First-principles data

Task: estimate the PBEsol on r²SCAN+rVV10 geometries result for H substituting for O at the 180° domain wall on (010) in ferroelectric orthorhombic (Pca2_1) Hf$_{0.5}$Zr$_{0.5}$O$_2$ (X$_2$^- mode changes sign across the DW, polar layers unshifted (locally Pbca), [001] layered cation ordering, q = +1, O_3c site at (0.25, 0.75, 0.25) in the nonpolar reference cell, 1 defect/53 Å² of DW, DW motion by O shifts across the cation plane) (remark: not checked against measurements; uncorrected for its images' field, which can attract the wall).
Answer: barrier for the wall to step through the defect (easier direction) 0.695 eV, barrier for the wall to step through the defect (harder direction) 0.784 eV, highest overall climb for the wall to pass the defect (easier direction) 0.862 eV and highest overall climb for the wall to pass the defect (harder direction) 0.866 eV

Q: What does r²SCAN+rVV10 give for Mg substituting for Hf at the 180° domain wall on (010) in ferroelectric orthorhombic (Pca2_1) Hf$_{0.5}$Zr$_{0.5}$O$_2$ (opposite sign of tetragonal distortion in the two domains, no polar-layer offset, local Pbca structure, cations layered along [001], defect of charge -2 at fractional coordinates (0, 0, 0) of the paraelectric parent, wall area 53 Å² per defect, oxygen crosses the cation plane as the wall moves) (remark: not checked against measurements; uncorrected for its images' field, which can attract the wall)?
A: The barrier for the wall to step through the defect (easier direction) is 0.854 eV, the barrier for the wall to step through the defect (harder direction) is 0.911 eV, the highest overall climb for the wall to pass the defect (easier direction) is 0.880 eV and the highest overall climb for the wall to pass the defect (harder direction) is 0.911 eV.

Q: What does r²SCAN on r²SCAN+rVV10 geometries give for H substituting for O at the 180° domain wall on (010) in ferroelectric orthorhombic (Pca2_1) HfO$_2$ (DW type: locally Pbca with tetragonal pattern inverted and no polar-layer offset, charge: +1, defect position in nonpolar parent cell: (0.25, 0.75, 0.25), site: 3-fold O, DW area per defect: 53 Å², DW motion: O through the cation plane) (remark: not checked against measurements; uncorrected for its images' field, which can attract the wall)?
A: The barrier for the wall to step through the defect (easier direction) is 0.808 eV, the barrier for the wall to step through the defect (harder direction) is 0.901 eV, the highest overall climb for the wall to pass the defect (easier direction) is 1.014 eV and the highest overall climb for the wall to pass the defect (harder direction) is 1.015 eV.

Q: What does r²SCAN+rVV10 give for Ti substituting for Hf at the 180° domain wall on (100) in ferroelectric orthorhombic (Pca2_1) HfO$_2$ (unflipped tetragonal distortion, zero polar-layer shift across the wall, q = 0, defect at x = 0, y = 0, z = 0 of the nonpolar parent cell, areal density 1/(51 Å²) on the wall, wall migration with oxygen remaining in the same tetrahedral hole) (remark: not checked against measurements; the fixed cell favours places midway through a step; depends on the cell's width)?
A: The barrier for the wall to step through the defect (easier direction) is 0.357 eV, the barrier for the wall to step through the defect (harder direction) is 0.358 eV, the highest overall climb for the wall to pass the defect (easier direction) is 0.431 eV and the highest overall climb for the wall to pass the defect (harder direction) is 0.432 eV.